Calculated properties

| Formula | Case | Method | Remark | Result |
|---|---|---|---|---|
| the reaction MoHCp(CO)3* → MoH(cyclo[CCHCHCHCH])(CO)3* + H* on Mo(110) | - | RPBE//rev-vdW-DF2 | this method puts whole depositions too far uphill | reaction energy with each species adsorbed separately 0.20 eV |
| gaseous ZrF(OH) | name: fluoro(hydroxo)zirconium | binary-encounter-Bethe (BEB) theory on Hartree-Fock orbitals with an ωB97M-V threshold | not checked against measurements; its ionization threshold is unsure; Hartree-Fock's electronic state may differ from DFT's; a ground state's spin is unsure | total ionization cross section at an incident electron energy of 8 eV 0.334 Å²; total ionization cross section at an incident electron energy of 10 eV 0.931 Å²; total ionization cross section at an incident electron energy of 12 eV 1.48 Å²; total ionization cross section at an incident electron energy of 15 eV 2.21 Å²; total ionization cross section at an incident electron energy of 20 eV 3.56 Å²; total ionization cross section at an incident electron energy of 30 eV 5.45 Å² |
| SiN:H (amorphous, H content 20 at.%, model Si₄₄N₆₂H₂₆) | reaction Si-N + CH3OH → Si-OCH3 + H-N of one molecule with one Si-N bond, at one 1.76 Å bond picked as typical, with the attacked Si bonded to 4 N, and the leaving N to 3 Si at angles of 120° and 122° to the bond | r²SCAN on r²SCAN+rVV10 geometries | the same calculation in r2SCAN+rVV10 missed its lab check on reaction energies; the glass is a bond-switching model; the attacked bond doesn't fully break; includes a lasting rearrangement of the glass | ΔE_rxn (vs. free molecule + empty glass, negative = favourable) 2.78 eV |
| Ru(0001) + 5.3 O/nm² (adsorbed on the bare surface) | reaction H2O(g) → O(surface) + H2(g), 0.76 nm² cell | rev-vdW-DF2//r²SCAN+rVV10 | r2SCAN+rVV10 missed its lab check | mean energy of reaction for building up this coverage from zero -0.55 eV |